Calculated properties

[HSE06-D3(BJ)//r²SCAN+rVV10] α-cristobalite SiO2(101) at a hydroxyl coverage of 4.9 nm⁻² (one OH per silanol Si), reaction O-GeMe3* + H → O-GeMe2* + CH4 (ligand's removal by a hydrogen atom; following O-H* + GeMe4 → O-GeMe3* + CH4; the grafted Ge is bonded to one O of the surface), A_cell = 1.63 nm² (remark: not checked against measurements): reaction barrier with respect to the adsorbed initial state = 0.67 eV, energy of the activated complex with the isolated reactants taken as zero = 0.67 eV, backward activation energy from the adsorbed product complex = 1.94 eV, effective activation barrier E_eff (maximum height of any state above any preceding state, desorption included) = 0.67 eV
[rev-vdW-DF2//r²SCAN+rVV10] Ge(111), with one F on each top Ge atom, etch step (*Ge)GeF3 + H2O(g) → *GeH + GeF3(OH)(g) (H2O breaking the last Ge-Ge back bond; once the site has reacted with 2 F2), 1.25 nm² cell (remark: r2SCAN+rVV10 missed its lab check on barriers; a higher saddle may lie on the way; an adsorbed atom starts beneath the surface; other bonds change too): activation energy Ea with respect to the adsorbed reactant state = 0.84 eV, transition-state energy minus the sum of the isolated reactant energies = 0.16 eV, ΔE_overall (maximum of later-state minus earlier-state energy, incl. desorption) = 0.84 eV
[rev-vdW-DF2//r²SCAN+rVV10] InN(000-1)-(2×2)-In_ad, clean surface, reaction Ga(C2H5)3(g) → Ga(C2H5)2* + C2H5* (dissociative adsorption; Ga(C2H5)2 goes to the N rest atom and C2H5 to the In adatom) at an adatom and the nearest rest atom (bare In and bare N), in-plane supercell area 1.30 nm² (remark: r2SCAN+rVV10 missed its lab check on barriers; a barrierless path may exist; a lower path may exist): energy barrier measured from the adsorbed state = 0.03 eV, ΔE‡ measured from the infinitely separated reactants = -1.97 eV, reverse barrier = 1.02 eV
[HSE06-D3(BJ)//r²SCAN+rVV10] Si0.5Ge0.5(100)-(2×1), with one F on each dimer atom, etch step (*Ge)(*Si)(*SiF)GeF + HF(g) → (*Si)(*SiF)GeF2 + *GeH (HF breaking the Ge-Ge back bond), at the Ge that starts bonded to F at 1.75, Si at 2.40, Si at 2.47 and Ge at 2.43 Å, whose 2.43 Å bond breaks, 1.22 nm² cell (remark: r2SCAN+rVV10 missed its lab check on barriers; one random arrangement of the alloy): activation energy Ea with respect to the adsorbed reactant state = 1.91 eV, transition-state energy minus the sum of the isolated reactant energies = 1.45 eV, reverse barrier = 1.02 eV
[rev-vdW-DF2//r²SCAN+rVV10] chlorinated α-Al2O3(0001), with 5.1 terminal Cl and 5.1 bridging OH per nm², reaction O-H* + BCl3 → O-BCl2* + HCl (first ligand exchange), 1.37 nm² cell (remark: r2SCAN+rVV10 missed its lab check on barriers): reaction barrier with respect to the adsorbed initial state = 1.78 eV, energy of the activated complex with the isolated reactants taken as zero = 1.57 eV, effective activation barrier E_eff (maximum height of any state above any preceding state, desorption included) = 1.78 eV
[rev-vdW-DF2//r²SCAN+rVV10] clean m-HfO2(001), etch step PF3(g) → F (on 2 Hf) + PF2 (on 1 Hf and 1 O), with the surface's Hf-O parted (PF3 breaking its P-F bond), 1.06 nm² slab cell (remark: not checked against measurements; the surface is metastable, as it has a lower form): energy barrier from the adsorbed state = 0.07 eV, relative energy of the transition state, with the separated reactants as zero = -0.59 eV, reverse barrier = 2.19 eV, overall barrier (largest rise from any state to a later one) = 0.07 eV
[RPBE//r²SCAN+rVV10] amorphous Si3N4 with 4.3 F and 4.3 NH per nm², etch step (*N)2SiF2 + Cl(g) → (*N)SiClF2 + *N• (Cl• breaking the Si-N back bond, from the Si side; once the site has reacted with 1 HF), at a site where one Si atom starts bonded to F at 1.58, F at 1.58, N at 1.73, N at 1.74 Å, 1.16 nm² cell (remark: r2SCAN+rVV10 missed its lab check on barriers; a barrierless path may exist; a higher saddle may lie on the way; a lower path may exist; any barrier to the etchant's arrival is left out; its edge-sharing tetrahedra may be unusually reactive; one patch of a glass that a learned potential made; one site of one small amorphous model; semilocal DFT tends to lower or remove radicals' barriers; the saddle covers only a later part of the step; the surface is metastable, as it has a lower form): energy barrier from the adsorbed state = 0.79 eV
[rev-vdW-DF2//r²SCAN+rVV10] non-crystalline ZrF4, ligand transfer F* + Si(CH3)4 → CH3* + SiF(CH3)3, which hands CH3 to a top Zr atom (originally bonded to 6 F), 1.39 nm² slab cell (remark: r2SCAN+rVV10 missed its lab check on barriers; one site of one small amorphous model): energy barrier from the adsorbed state = 1.64 eV, relative energy of the transition state, with the separated reactants as zero = 1.26 eV, backward barrier from the adsorbed product state = 1.19 eV, max_(i<j) (Ej − Ei) along the reaction path, including desorption = 1.64 eV
[HSE06-D3(BJ)//r²SCAN+rVV10] H-terminated Si(100)-(2×1) with one H per dimer atom, reaction Si-H* + Al(OiPr)3 → Si-Al(OiPr)2* + iPrOH (ligand exchange on a hydrogen-ended surface), A_cell = 1.18 nm² (remark: not checked against measurements; crowded by its periodic images): reaction barrier with respect to the adsorbed initial state = 0.87 eV, energy of the activated complex with the isolated reactants taken as zero = -0.03 eV, backward activation energy from the adsorbed product complex = 0.91 eV
[RPBE//r²SCAN+rVV10] pristine amorphous InGaZnO4, reaction Si2Cl6 → SiCl3* + SiCl3* (dissociative adsorption; SiCl3 = trichlorosilyl), A_cell = 1.16 nm² (remark: r2SCAN+rVV10 missed its lab check on barriers; a barrierless path may exist; one patch of a glass that a learned potential made): activation barrier (largest energy increase from a minimum to a saddle) = 0.12 eV, energy of the activated complex with the isolated reactants taken as zero = 0.55 eV, reverse barrier = 1.71 eV, overall energy barrier (largest rise from any state to a subsequent one) = 0.55 eV
[r²SCAN+rVV10] amorphous Si2N2O, reaction Si-O + H2S → Si-SH + H-O of one molecule with one Si-O bond, at the bond with the lowest transition state found (remark: barely checked against measurements; a learned potential made the glass; probably about 0.2 eV too low, to judge by coupled cluster on molecules; the attacked bond doesn't fully break): ETS − E(lowest state of the molecule beside the bond) = 0.58 eV
[rev-vdW-DF2//r²SCAN+rVV10] bare InAs(110) facet, reaction NH3 → NH2* + H* (dissociative adsorption), in-plane supercell area 1.57 nm² (remark: r2SCAN+rVV10 missed its lab check on barriers): energy barrier measured from the adsorbed state = 2.02 eV, ΔE‡ measured from the infinitely separated reactants = 1.03 eV, reverse barrier = 0.40 eV
[RPBE//r²SCAN+rVV10] clean GaN(10-10) surface, reaction NH3(g) → NH2* + H* (dissociative adsorption; NH2 goes to the In atom and H to the N atom) at two bonded surface atoms (bare In and bare N), in-plane supercell area 1.32 nm² (remark: r2SCAN+rVV10 missed its lab check on barriers): energy barrier measured from the adsorbed state = 0.80 eV, ΔE‡ measured from the infinitely separated reactants = -0.31 eV, reverse barrier = 1.22 eV
[HSE06-D3(BJ)//r²SCAN+rVV10] otherwise H-covered Ge(001)-2×1, reaction H2O(g) → OH* + H* (dissociative adsorption; OH goes to the Sn atom and H to the Ge atom) at the two atoms of one dimer (bare Ge and bare Sn), 2.56 nm² cell (remark: r2SCAN+rVV10 missed its lab check on barriers): energy barrier measured from the adsorbed state = 1.11 eV, ΔE‡ measured from the infinitely separated reactants = 0.57 eV, reverse barrier = 1.46 eV
[HSE06-D3(BJ)//r²SCAN+rVV10] hydroxylated monoclinic ZrO2(-111), with 2.3 terminal OH, 2.3 bridging OH and 2.3 H2O per nm², reaction O-H* + AlMe2(OiPr) → O-AlMe(OiPr)* + CH4 (first ligand exchange), 1.33 nm² cell (remark: r2SCAN+rVV10 missed its lab check on barriers; other bonds change too): energy barrier measured from the adsorbed state = 0.61 eV
[HSE06-D3(BJ)//r²SCAN+rVV10] diamond(111):H, one H on each outermost C, etch step (*C)2CH2 + H(g) → (*C)CH3 + *C• (H• breaking the C-C back bond; once the site has reacted with 1 H2), 0.88 nm² slab cell (remark: this method missed its lab check on barriers; semilocal DFT tends to lower or remove radicals' barriers): energy barrier from the adsorbed state = 1.07 eV, relative energy of the transition state, with the separated reactants as zero = 1.08 eV, overall barrier (largest rise from any state to a later one) = 1.08 eV
[RPBE//r²SCAN+rVV10] non-crystalline AlOF, ligand transfer F* + In(CH3)3 → CH3* + InF(CH3)2, which hands CH3 to a top Al atom (originally bonded to 4 F and 2 O), 1.39 nm² slab cell (remark: r2SCAN+rVV10 missed its lab check on barriers; a lower path may exist; no saddle was found; one site of one small amorphous model; the barrier may be largely the molecule's release from another site; the starting site has a lower form): energy barrier from the adsorbed state = 1.54 eV
[r²SCAN+rVV10] GaN(0001) with 0.75 ML OH and 0.25 ML H2O on the uppermost Ga atoms (ML per top Ga), reaction O-H* + WF6 → O-WF5* + HF (first ligand exchange), in-plane supercell area 1.05 nm² (remark: this method missed its lab check on barriers; a higher saddle may lie on the way; other bonds change too; the polar slab has an unscreened field): energy barrier measured from the adsorbed state = 1.04 eV, ΔE‡ measured from the infinitely separated reactants = -0.67 eV, reverse activation energy from an intermediate = 1.05 eV, ΔE‡_overall, largest rise from any state to a subsequent one, desorption step included = 1.04 eV
[RPBE//r²SCAN+rVV10] clean Ge(001)-(2×1) surface, reaction Si2H6(g) → Si2H5* + H* (dissociative adsorption; Si2H5 goes to the P atom and H to the Ge atom) at the two atoms of one dimer (bare Ge and bare P), in-plane supercell area 2.56 nm² (remark: r2SCAN+rVV10 missed its lab check on barriers): energy barrier measured from the adsorbed state = 0.48 eV, ΔE‡ measured from the infinitely separated reactants = 0.59 eV, reverse barrier = 1.20 eV, overall energy barrier (largest rise from any state to a later one) = 0.59 eV
[r²SCAN+rVV10] hydroxylated wurtzite ZnO(0001) surface with a bridging OH density of 5.6 nm⁻², reaction O-H* + Ta(NMe2)5 → O-Ta(NMe2)4* + HNMe2 (first ligand exchange), in-plane supercell area 1.08 nm² (remark: this method missed its lab check on barriers; the polar slab has an unscreened field): energy barrier measured from the adsorbed state = 0.26 eV, ΔE‡ measured from the infinitely separated reactants = -1.36 eV, backward barrier from the adsorbed products = 0.07 eV
[RPBE//r²SCAN+rVV10] clean GaP(110), reaction H2S(g) → SH* + H* (dissociative adsorption; SH goes to the Ga atom and H to the P atom) at two bonded surface atoms (bare Ga and bare P), 1.25 nm² cell (remark: r2SCAN+rVV10 missed its lab check on barriers): reaction barrier with respect to the adsorbed initial state = 0.81 eV, energy of the activated complex with the isolated reactants taken as zero = 0.49 eV, reverse barrier = 1.10 eV
[RPBE//r²SCAN+rVV10] H-covered 2×2 InP(001) surface, reaction GaCl3(g) + H* → GaCl2* + HCl(g) (exchange with a surface group; the molecule's Cl atom bonds to the surface group's H atom, and the rest of the molecule stays on the surface) at a surface P atom, one H atom per surface dimer, 1.39 nm² supercell (remark: not checked against measurements; the saddle may be that of another motion): energy barrier measured from the adsorbed state = 1.34 eV, ΔE‡ measured from the infinitely separated reactants = 0.56 eV, backward barrier from the adsorbed products = -0.07 eV, ΔE‡_overall, largest rise from any state to a subsequent one, desorption step included = 1.41 eV